Computed values

Within HSE06-D3(BJ)//r2SCAN+rVV10, H2 adsorbed on methylated amorphous SiO2 (a model of SiOCH), with 2.8 Si-CH3 and 1.4 OH per nm², carrying the product of O-H* + Ru(C6H6)(chd) → O-Ru(C6H6)(chd·H)* (1.45 nm² cell) (remark: not checked against measurements; one patch of a glass that a learned potential made; the slab may have a lower form) is found to have a molecular adsorption energy (negative if bound) of -0.08 eV. (dimethylamino)trimethylsilane adsorbed on amorphous Al2O3 with 7.2 F per nm² (1.11 nm² cell) was studied in rev-vdW-DF2//r2SCAN+rVV10 (remark: not checked against measurements; one patch of a glass that a learned potential made; the slab has a lower form), where its molecular adsorption energy (negative if bound) equals -1.76 eV. Bis(ethylbenzene)molybdenum adsorbed on a full inhibitor layer of butylphosphonic acid (bound by BuPO3H2 → PC4H10O3* + ½ H2; 5.4 per nm²) on bare W(110) (1.48 nm² cell) was studied in rev-vdW-DF2//r2SCAN+rVV10 (remark: not checked against measurements), where its molecular adsorption energy (negative if bound) equals -0.57 eV. Within optB88-vdW//r2SCAN+rVV10, tetrakis(ethylmethylamido)hafnium adsorbed on a full inhibitor layer of acetic acid (bound by AcOH + NH2* → C2H3O2* + NH3; 4.3 per nm²), less one molecule per cell, on amorphous Si3N4 with 4.3 NH2 and 4.3 NH per nm² (1.16 nm² cell) (remark: not checked against measurements; crowded by its periodic images; one patch of a glass that a learned potential made; the slab has a lower form) is found to have a molecular adsorption energy (negative if bound) of -1.45 eV. Within rev-vdW-DF2//r2SCAN+rVV10, MoO2Cl2 adsorbed on clean Ru(10-10) (0.92 nm² cell) (remark: this method missed its lab check on desorption; its electronic state is in doubt; r2SCAN+rVV10's magnetism here may be an artefact) is found to have a molecular adsorption energy (negative if bound) of -4.43 eV.